compound	space group	case	functional	result
Nb₂Sc₂BC	#8	Hf on the Sc site (site 3 of 3), Hf doping level: 12.5%	PBE	lattice constant a 11.19 Å; lattice constant b 6.502 Å; lattice constant c 6.477 Å; mean distance from the doped site to its 3 nearest neighbours 2.325 Å; change in volume per atom -0.374 %
parascandolaite (potassium trifluoromagnesate)	-	Al on the Mg site, 1 of 7 replaced	PBE	lattice constant a 4.078 Å; mean distance from the doped site to its 6 nearest neighbours 1.883 Å; change in volume per atom 2.020 %
TiZr₂N₃	#139	-	PBE	lattice constant a 3.187 Å; lattice constant c 13.51 Å; density 6.593 g/cm³; mean distance to the nearest neighbour 2.195 Å; shortest distance between two atoms 2.172 Å
Ti₃HfO₈	#8	-	PBEsol	lattice constant a 10.52 Å; lattice constant b 3.834 Å; lattice constant c 7.632 Å; β of the conventional cell 111.1 °
rock salt strontium monotelluride	-	Zn on the Sr site, 1 of 16 replaced	r²SCAN	lattice constant a 6.703 Å; mean distance from the doped site to its 6 nearest neighbours 3.160 Å; change in volume per atom -0.119 %
Cr₂Nb₂CN	#99	-	r²SCAN	lattice constant a 3.048 Å; lattice constant c 7.288 Å
Rb4GaVF12	P-3m1	-	PBEsol	lattice constant a 5.913 Å; lattice constant c 10.19 Å
MnSrSbF	#129	Al on the Mn site, 1 of 8 replaced	PBEsol	lattice constant a 4.203 Å; lattice constant c 9.422 Å; mean distance from the doped site to its 8 nearest neighbours 2.855 Å; change in volume per atom 0.227 %